{"compound": "CaCu4Al8", "space_group": "I4/mmm", "method": "r2SCAN+rVV10, from the Fermi surface", "mean plasma frequency [eV]": 4.50}
{"compound": "LiCoAs", "space_group": "P4/nmm", "method": "r2SCAN, from the Fermi surface", "mean plasma frequency [eV]": 3.15}
{"compound": "LiMn3N", "space_group": "Pm-3m", "method": "r2SCAN, from the Fermi surface", "mean plasma frequency [eV]": 2.16}
{"compound": "Ba3IrN3", "space_group": "P63/m", "method": "r2SCAN+rVV10, from the Fermi surface", "mean plasma frequency [eV]": 1.91}